Q: What does DFT-PBE give for La substituting for Ba in Ba2CaMoO6 (I4/m) (1 in 6)?
A: The energy of substitution is -0.60 eV.

Q: What does DFT-PBEsol give for the point defect Se_P in tungsten monophosphide (I41md, No. 109) (1 of 18 replaced)?
A: The energy of substitution is 1.94 eV.

Task: estimate the DFT-PBEsol result for the point defect Au_Rh in Li2RhGa (F-43m, No. 216) (1 of 8 replaced) (remark: doubtful).
Answer: energy of substitution -0.17 eV

Task: estimate the PW91 result for B substituting for C (site 2 of 3) in Zr8C3N5 (Cm) (1 in 9) (remark: doubtful: it includes the strain energy of another functional's geometry).
Answer: energy of substitution 0.89 eV

Task: estimate the PBE+D3(BJ) result for the point defect In_Cd in ordered Cd0.75Zn0.25S (P-43m, No. 215) (1 of 12 replaced) (remark: doubtful: it includes the strain energy of another functional's geometry).
Answer: energy of substitution 1.05 eV

Task: estimate the vdW-DF-cx result for Bi substituting for Se (site 1 of 7) in WMo3SSe7 (P3m1) (1 in 21) (remark: doubtful: it includes the strain energy of another functional's geometry).
Answer: energy of substitution 2.24 eV

Task: estimate the DFT-PBE result for the point defect Zn_Au in cubic Laves phase NaAu2 (1 of 16 replaced).
Answer: energy of substitution -0.10 eV

Task: estimate the TPSS result for the point defect Ga_Al in wurtzite aluminium nitride (1 of 24 replaced) (remark: doubtful: it includes the strain energy of another functional's geometry).
Answer: energy of substitution 1.98 eV

Q: What does PBE+D3 give for Sb substituting for Se (site 2 of 2) in a sheet of Al6Te2SSe3 (1 in 9) (remark: doubtful: it includes the strain energy of another functional's geometry)?
A: The energy of substitution is 2.30 eV.

Task: estimate the DFT-PBE result for the point defect Au_Mg in MgSn2O3 (P21/m, No. 11) (1 of 4 replaced).
Answer: energy of substitution 5.70 eV

Q: What does DFT (r2SCAN) give for the point defect Sn_Al in C15 CaAl2 (1 of 16 replaced)?
A: The energy of substitution is -0.21 eV.

Task: estimate the DFT-PBEsol result for P substituting for N (next to 2 Ti and 4 Zr) in Ti2ZrCN2 (I4mm) (1 in 10).
Answer: energy of substitution 4.48 eV

Q: What does RPBE give for the point defect O_N (next to 6 Y) in Y2Sc2AlN5 (R3m, No. 160) (1 of 15 replaced) (remark: doubtful: it includes the strain energy of another functional's geometry)?
A: The energy of substitution is -3.07 eV.

Q: What does MACE-MPA-0 (machine-learned potential) give for the point defect Nb_Ti in 1T-titanium(IV) selenide (P-3m1, No. 164) (-3.6% (0001) epitaxial strain, dopant fraction 1/9) (remark: doubtful: it includes the strain energy of another functional's geometry)?
A: The energy of substitution is 0.76 eV.

Task: estimate the PBE+D3(BJ) result for Bi substituting for Se (next to 3 In) in InGaSeTe (P3m1) (1 in 8).
Answer: energy of substitution 1.92 eV

Q: What does optB88-vdW give for the point defect Ge_Si (next to 4 Al, 1 Si and 5 W) in W2AlSi3 (P4mm, No. 99) (1 of 12 replaced) (remark: doubtful: it includes the strain energy of another functional's geometry)?
A: The energy of substitution is 0.57 eV.